Compound  Case  Theory  Remark  Result
aqueous oxidation of the Si-Si bond of Si(SiH3)(NH2)(OH)-SiH3 (a cluster model of silicon with nitrogen) by HO2⁻  3 extra explicit H2O, [etchant] = 1 M, multistep oxidation pathway  r2SCAN-D4/SMD//B3LYP-D4  this method missed its lab check; the change with temperature is unreliable  log10 of the Eyring rate constant per bond (s⁻¹) at 80 °C and 1 M etchant 8.0
the aqueous cleavage of the Si-N bond of Si(NH2)2F-NHSiH3 (a cluster model of silicon nitride) by HF  1 further explicit water, etchant at 1 mol/L, associative path  ωB97M-V/C-PCM//B3LYP-D4  this method missed its lab check; the change with temperature is unreliable; probably overstates the barrier, as another protonated group would leave first; ωB97M-V's Si-N barriers are far below those from measured etch rates  log10 of the Eyring rate constant per bond (s⁻¹) at 80 °C and 1 M etchant 0.2
aqueous scission of the silicon–nitrogen bond in Si(OH)₃-NHBH₂ (a molecular model for SiBN) by HF in the presence of H₃O⁺  with 3 extra water molecules treated explicitly, 1 mol L⁻¹ preassembled etchant, via an associative pathway  r2SCAN-D4/SMD//B3LYP-D4  this method missed its lab check; the change with temperature is unreliable; ωB97M-V's Si-N barriers are far below those from measured etch rates  log10 of the reaction rate per bond in 1/s from the Eyring equation at 80 °C with the preassociated etchant complex at 1 M 2.7
Si–O cleavage reaction Si(OSiH₃)₂(CH₃)–OSiH₃ + F⁻ + NH₄⁺ in water (cluster model of low-k OSG)  with 3 extra water molecules treated explicitly, 1 mol L⁻¹ preassembled etchant, via an associative pathway  PBE0-D3(BJ)/SMD//B3LYP-D4  this method missed its lab check; the change with temperature is unreliable  log10 of the reaction rate per bond in 1/s from the Eyring equation at 80 °C with the preassociated etchant complex at 1 M -0.6
H₂O₂-induced Ge–Ge bond oxidation in a GeH(GeH₃)(OH)-GeH₃ cluster modeling elemental Ge under aqueous conditions  3 extra explicit H2O, [etchant] = 1 M, multistep oxidation pathway  LC-ωPBE-D3(BJ)/SMD//B3LYP-D4  this method missed its lab check; the change with temperature is unreliable; ωB97M-V's barriers for Ge and SiGe are far above those from measured etch rates  log10 of the Eyring rate constant per bond (s⁻¹) at 80 °C and 1 M etchant -14.3
splitting of SiF₃–CH₃ (a cluster mimicking low-k organosilica) at the Si–C bond by F⁻ in water  3 additional explicit H₂O, etchant at 1 mol L⁻¹, associative reaction path  r2SCAN-D4/SMD//B3LYP-D4  this method missed its lab check; the change with temperature is unreliable  log10 of the Eyring rate constant per bond (s⁻¹) at 80 °C and 1 M etchant -4.8
rupture of the Si–N linkage of SiF₃-N(SiH₃)₂, a molecular model of silicon nitride, by HF together with acetic acid in aqueous medium  with 3 extra water molecules treated explicitly, 1 mol L⁻¹ preassembled etchant, via an associative pathway  r2SCAN-D4/SMD//B3LYP-D4  this method missed its lab check; the change with temperature is unreliable; ωB97M-V's Si-N barriers are far below those from measured etch rates  log10 of the reaction rate per bond in 1/s from the Eyring equation at 80 °C with the preassociated etchant complex at 1 M 7.4
Zn-O bond cleavage in Zn(OH)(H₂O)₂-OGa(OH)₂(H₂O) (a cluster model for In, Ga, Zn or Sn oxides such as IGZO or ITO) by aqueous HCl  3 additional explicit water molecules, 1 M preassociated etchant, incoming ligand binds to the metal first  PBE0-D3(BJ)/SMD//B3LYP-D4  this method missed its lab check; the change with temperature is unreliable; the metal has fewer neighbors than in many solids, so may react far more easily than its film; the metal may hold too few waters; ωB97M-V's barriers on metals are below measured ones; forms with a further bridge, which can be much lower, were left out  log10 of the reaction rate per bond in 1/s from the Eyring equation at 80 °C with the preassociated etchant complex at 1 M 8.1
acid hydrolysis of the In–O bond in the In₂O₃ cluster model InF₂(H₂O)-OIn(OH)₂(H₂O) by aqueous H₃O⁺  hydrolysis in 1 M etchant with 3 extra explicit solvent waters  ωB97M-V/C-PCM//B3LYP-D4  this method missed its lab check; the change with temperature is unreliable; the metal has fewer neighbors than in many solids, so may react far more easily than its film; the metal may hold too few waters; ωB97M-V's barriers on metals are below measured ones; forms with a further bridge, which can be much lower, were left out  log10 of the Eyring rate constant per bond (s⁻¹) at 80 °C and 1 M etchant 3.5; log10 of the Eyring rate constant per bond (s⁻¹) at 160 °C and 1 M etchant 5.1
the aqueous cleavage of the Si-H bond of SiF3-H by HF  3 further explicit waters, etchant at 1 mol/L, associative path  PBE0-D3(BJ)/SMD//B3LYP-D4  this method missed its lab check; the change with temperature is unreliable  log10 of the Eyring rate constant per bond (s⁻¹) at 80 °C and 1 M etchant 4.2
aqueous oxidation of the Si-H bond of Si(OSiH3)2(SiH3)-H (a cluster model of silicon's native oxide) by peracetic acid  3 extra explicit H2O, [etchant] = 1 M, multistep oxidation pathway  ωB97M-V/C-PCM//B3LYP-D4  this method missed its lab check; the change with temperature is unreliable  log10 of the Eyring rate constant per bond (s⁻¹) at 80 °C and 1 M etchant -5.9
aqueous oxidation of the Si-Si bond of SiH2-SiH2 in the ring SiH2(SiH2)5 (a cluster model of amorphous silicon) by HO2⁻  3 extra explicit H2O, [etchant] = 1 M, multistep oxidation pathway  PBE0-D3(BJ)/SMD//B3LYP-D4  this method missed its lab check; the change with temperature is unreliable  log10 of the Eyring rate constant per bond (s⁻¹) at 80 °C and 1 M etchant 4.9
the aqueous cleavage of the Si-O bond of Si(OH)F2-OSiH3 (a cluster model of SiO2) by F⁻  6 further explicit waters, etchant at 1 mol/L, associative path  LC-ωPBE-D3(BJ)/SMD//B3LYP-D4  this method missed its lab check; the change with temperature is unreliable  log10 of the Eyring rate constant per bond (s⁻¹) at 80 °C and 1 M etchant 5.9
aqueous-phase peracetic acid oxidation of the Ge-Si bond in a GeH₃-SiH₃ cluster representing SiGe  etchant conc. 1 M, single-step oxidation, 3 added explicit H₂O  LC-ωPBE-D3(BJ)/SMD//B3LYP-D4  this method missed its lab check; the change with temperature is unreliable; ωB97M-V's barriers for Ge and SiGe are far above those from measured etch rates  log10 of the Eyring rate constant per bond (s⁻¹) at 80 °C and 1 M etchant -8.0
cleavage of the Si-N bond in Si(NH₂)F₂-N(SiH₃)₂ (a Si3N4 model cluster) by aqueous F⁻  3 additional explicit H₂O, etchant at 1 mol L⁻¹, associative reaction path  DLPNO-CCSD(T)/CBS//B3LYP-D4 plus ωB97M-V/SMD solvation  this method missed its lab check; the change with temperature is unreliable; probably overstates the barrier, as another protonated group would leave first; ωB97M-V's Si-N barriers are far below those from measured etch rates  log10 of the Eyring rate constant per bond (s⁻¹) at 80 °C and 1 M etchant 1.4
aqueous cleavage of the Si-N bond of Si(OPO(OH)2)(OH)2-NHSiH3 (a cluster model of nitride in phosphoric acid) by acid hydrolysis with H3O⁺  3 additional explicit H₂O, etchant at 1 mol L⁻¹, associative reaction path  LC-ωPBE-D3(BJ)/SMD//B3LYP-D4  this method missed its lab check; the change with temperature is unreliable; ωB97M-V's Si-N barriers are far below those from measured etch rates  log10 of the Eyring rate constant per bond (s⁻¹) at 80 °C and 1 M etchant 7.6; log10 of the Eyring rate constant per bond (s⁻¹) at 160 °C and 1 M etchant 6.5
H₃PO₄-aided reaction of Si(NHSiH₃)₂(NH₂)-NH₂ (SiN cluster model) with liquid water to break the Si-N bond  3 additional explicit H₂O, etchant at 1 mol L⁻¹, associative reaction path  ωB97M-V/C-PCM//B3LYP-D4  this method missed its lab check; the change with temperature is unreliable; ωB97M-V's Si-N barriers are far below those from measured etch rates  log10 of the Eyring rate constant per bond (s⁻¹) at 80 °C and 1 M etchant 2.3; log10 of the Eyring rate constant per bond (s⁻¹) at 160 °C and 1 M etchant 4.4
the aqueous cleavage of the Ge-H bond of GeH(SiH3)(OH)-H (a cluster model of SiGe) by HF2⁻  3 further explicit waters, etchant at 1 mol/L, associative path  LC-ωPBE-D3(BJ)/SMD//B3LYP-D4  this method missed its lab check; the change with temperature is unreliable; ωB97M-V's barriers for Ge and SiGe are far above those from measured etch rates  log10 of the Eyring rate constant per bond (s⁻¹) at 80 °C and 1 M etchant -7.0
the aqueous cleavage of the Si-O bond of SiF2-O in the ring SiF2O(SiH2O)3 (a cluster model of SiO2) by HF with H3O⁺  3 further explicit waters, etchant at 1 mol/L, its parts already together, associative path  ωB97M-V/C-PCM//B3LYP-D4  this method missed its lab check; the change with temperature is unreliable  log10 of the reaction rate per bond in 1/s from the Eyring equation at 80 °C with the preassociated etchant complex at 1 M 0.2
aqueous Ge-H hydrolysis of the SiGe model cluster GeH₂(SiH₃)-H by H2O  3 additional explicit water molecules, pure water, direct pathway without an adduct  LC-ωPBE-D3(BJ)/SMD//B3LYP-D4  this method missed its lab check; the change with temperature is unreliable; ωB97M-V's barriers for Ge and SiGe are far above those from measured etch rates  log₁₀(k_TST/s⁻¹) per bond (pure H₂O, 80 °C) -16.5; log₁₀(k_TST/s⁻¹) per bond (pure H₂O, 160 °C) -12.6
aqueous cleavage of the Si-O bond of Si(OH)3-OAs(OH)2 (a cluster model of arsenic-doped oxide) by water  associative reaction in pure water with 3 more waters included explicitly  r2SCAN-D4/SMD//B3LYP-D4  this method missed its lab check; the change with temperature is unreliable  log₁₀(k_TST/s⁻¹) per bond (pure H₂O, 80 °C) 1.4; log₁₀(k_TST/s⁻¹) per bond (pure H₂O, 160 °C) 1.8
Ge–N bond cleavage in Ge(OH)₃-NH₂ (a cluster model of an oxidized germanium nitride surface) by H₃PO₄ in aqueous solution  3 additional explicit H₂O, etchant at 1 mol L⁻¹, associative reaction path  ωB97M-V/C-PCM//B3LYP-D4  this method missed its lab check; the change with temperature is unreliable  log10 of the Eyring rate constant per bond (s⁻¹) at 80 °C and 1 M etchant 7.4; log10 of the Eyring rate constant per bond (s⁻¹) at 160 °C and 1 M etchant 8.5
reaction of the silicon oxynitride model cluster Si(NH₂)(OH)₂-OSiH₃ with aqueous F⁻ to break the Si–O bond  3 additional explicit H₂O, etchant at 1 mol L⁻¹, associative reaction path  DLPNO-CCSD(T)/CBS//B3LYP-D4 plus ωB97M-V/SMD solvation  this method missed its lab check; the change with temperature is unreliable  log10 of the Eyring rate constant per bond (s⁻¹) at 80 °C and 1 M etchant 1.6
aqueous cleavage of the Ga-O bond of Ga(OH)2(H2O)-OSn(OH)3 (a cluster model of an oxide of In, Ga, Zn or Sn, such as IGZO or ITO) by oxalic acid  3 additional explicit H₂O, etchant at 1 mol L⁻¹, path starting with binding of the new group at the metal center  r2SCAN-D4/SMD//B3LYP-D4  this method missed its lab check; the change with temperature is unreliable; the metal has fewer neighbors than in many solids, so may react far more easily than its film; the metal may hold too few waters; ωB97M-V's barriers on metals are below measured ones; forms with a further bridge, which can be much lower, were left out  log10 of the Eyring rate constant per bond (s⁻¹) at 80 °C and 1 M etchant 3.2
GeH(GeH₃)₂-H oxidation at the Ge-H bond (Ge cluster model, oxidant: HO₂⁻, solvent: water)  etchant conc. 1 M, single-step oxidation, 6 added explicit H₂O  LC-ωPBE-D3(BJ)/SMD//B3LYP-D4  this method missed its lab check; the change with temperature is unreliable; ωB97M-V's barriers for Ge and SiGe are far above those from measured etch rates  log10 of the Eyring rate constant per bond (s⁻¹) at 80 °C and 1 M etchant -11.4
the aqueous oxidation of the Ge-H bond of GeH(SiH3)(OH)-H (a cluster model of SiGe) by H2O2  3 further explicit waters, etchant at 1 mol/L, one-step oxidation  LC-ωPBE-D3(BJ)/SMD//B3LYP-D4  this method missed its lab check; the change with temperature is unreliable; B3LYP-D4 and ωB97M-V disagree, so the saddle may be misplaced; ωB97M-V's barriers for Ge and SiGe are far above those from measured etch rates  log10 of the Eyring rate constant per bond (s⁻¹) at 80 °C and 1 M etchant -16.2
aqueous oxidation of the Ge-Ge bond of GeH2(GeH3)-GeH3 (a cluster model of germanium) by H2O2 with F⁻  3 additional explicit water molecules, 1 M preassociated etchant, single-step oxidation  LC-ωPBE-D3(BJ)/SMD//B3LYP-D4  this method missed its lab check; the change with temperature is unreliable; ωB97M-V's barriers for Ge and SiGe are far above those from measured etch rates  log10 of the reaction rate per bond in 1/s from the Eyring equation at 80 °C with the preassociated etchant complex at 1 M -18.1
aqueous cleavage of the Si-Si bond of SiH2(OH)-SiH2PH2 (a cluster model of phosphorus-doped silicon) by F⁻  3 additional explicit H₂O, etchant at 1 mol L⁻¹, associative reaction path  PBE0-D3(BJ)/SMD//B3LYP-D4  this method missed its lab check; the change with temperature is unreliable  log10 of the Eyring rate constant per bond (s⁻¹) at 80 °C and 1 M etchant 3.2
aqueous-phase peracetic acid oxidation of the Si-Ge bond in a SiH₂F-GeH₃ cluster representing SiGe  3 extra explicit H2O, [etchant] = 1 M, multistep oxidation pathway  ωB97M-V/C-PCM//B3LYP-D4  this method missed its lab check; the change with temperature is unreliable; ωB97M-V's barriers for Ge and SiGe are far above those from measured etch rates  log10 of the Eyring rate constant per bond (s⁻¹) at 80 °C and 1 M etchant -0.9
the aqueous cleavage of the Si-N bond of Si(SiH3)(NH2)2-NHSiH3 (a cluster model of silicon-rich nitride) by H3PO4  3 further explicit waters, etchant at 1 mol/L, associative path  ωB97M-V/C-PCM//B3LYP-D4  this method missed its lab check; the change with temperature is unreliable; probably overstates the barrier, as another protonated group would leave first; ωB97M-V's Si-N barriers are far below those from measured etch rates  log10 of the Eyring rate constant per bond (s⁻¹) at 80 °C and 1 M etchant 1.0; log10 of the Eyring rate constant per bond (s⁻¹) at 160 °C and 1 M etchant 2.9
aqueous cleavage of the B-N bond of B(OH)2-NHB(NH2)2 (a cluster model of boron nitride) by HF  3 additional explicit H₂O, etchant at 1 mol L⁻¹, associative reaction path  PBE0-D3(BJ)/SMD//B3LYP-D4  this method missed its lab check; the change with temperature is unreliable  log10 of the Eyring rate constant per bond (s⁻¹) at 80 °C and 1 M etchant 2.1
the aqueous cleavage of the Si-N bond of SiF-NH at a corner of the cage Si4(NH)6, whose other corners bear H (a cluster model of silicon nitride) by water  3 further explicit waters, in pure water, associative path  LC-ωPBE-D3(BJ)/SMD//B3LYP-D4  this method missed its lab check; the change with temperature is unreliable; ωB97M-V's Si-N barriers are far below those from measured etch rates  log₁₀(k_TST/s⁻¹) per bond (pure H₂O, 80 °C) 1.2; log₁₀(k_TST/s⁻¹) per bond (pure H₂O, 160 °C) 1.7